Simulation summary

PbVAsO6 [P312], (11-20) surface, 10.0 Å film
functional: HISS+SOC
E_vac − E_CBM: 4.76 eV

(100) HgZnTe2 surface [Pna21, No. 33], 7.7 Å thin film
functional: HSE06
E_vac − E_CBM: 3.72 eV

PbSbO2I [P21/m], (110) surface, 11.0 Å film
functional: MS0
E_vac − E_CBM: 3.44 eV

(100) K2NaNbO4 surface [I-4, No. 82], 8.6 Å thin film
functional: HSE12s
E_vac − E_CBM: 1.02 eV

(11-20) RbRuF6 surface [R-3m, No. 166], 11.7 Å thin film
functional: PBEsol
E_vac − E_CBM: 6.65 eV

(101) Gd2O2Te surface [I4/mmm, No. 139], 3.7 Å thin film
functional: r2SCAN
E_vac − E_CBM: 1.48 eV

CsSnSe3 [P-1], (100) surface, 17.7 Å film
functional: r2SCAN
E_vac − E_CBM: 3.81 eV

(11-20) SrRuOsO6 surface [P312, No. 149], 5.3 Å thin film
functional: r2SCAN
E_vac − E_CBM: 3.68 eV

(001) FeGeO3 clinopyroxene surface [C2/c, No. 15], 10.0 Å thin film
functional: EV93
E_vac − E_CBM: 3.82 eV

Nb2Mo3Se10 [Cm, No. 8], free-standing 2D crystal, 1-layer
functional: r2SCAN
E_vac − E_CBM: 5.39 eV

(010) La2STe2 surface [Cmc21, No. 36], 8.8 Å thin film
functional: r2SCAN
E_vac − E_CBM: 2.45 eV

(010) BaGaTaO5 surface [C2/c, No. 15], 9.4 Å thin film
functional: r2SCAN
E_vac − E_CBM: 3.69 eV

In4Se3S, neutral Se vacancy (site 3 of 6) in a sheet, 32-atom cell
functional: r2SCAN
remark: doubtful
E_vac − E_CBM: 4.85 eV

Sn2PtS6 [C2/m, No. 12], free-standing 2D crystal, thickness of 2 layers
functional: rev-vdW-DF2
E_vac − E_CBM: 5.00 eV

(010) Cu2SiSeTe2 surface [Cmc21, No. 36], 3.5 Å thin film
functional: HSE06
E_vac − E_CBM: 3.46 eV

CdGe2O5 [P-1], (010) surface, 9.9 Å film
functional: SOGGA
E_vac − E_CBM: 5.01 eV

(10-10) GaAl2As3 surface [P63mc, No. 186], 6.9 Å thin film
functional: HSEsol
E_vac − E_CBM: 3.69 eV

Y2Ge3N4O3 [P-421m], (100) surface, 3.9 Å film
functional: PBEsol
E_vac − E_CBM: 2.97 eV

Al2AsBi [I-42d], (110) surface, 4.3 Å film
functional: PBEsol
E_vac − E_CBM: 3.64 eV

(010) KCNS surface [Pbcm, No. 57], 16.4 Å thin film
functional: r²SCAN+rVV10
E_vac − E_CBM: 1.61 eV

(100) GaAl2PSb2 surface [Imm2, No. 44], 8.4 Å thin film
functional: MS1
E_vac − E_CBM: 4.02 eV

K2PbSnAs2 [P3m1], (11-20) surface, 6.3 Å film
functional: HSE06
E_vac − E_CBM: 2.64 eV

(100) tetragonal CsAgCl2 surface, 5.0 Å thin film
functional: WC
E_vac − E_CBM: 2.94 eV

(11-20) CuBiS2 surface [R-3m, No. 166], 8.3 Å thin film
functional: r2SCAN
E_vac − E_CBM: 3.42 eV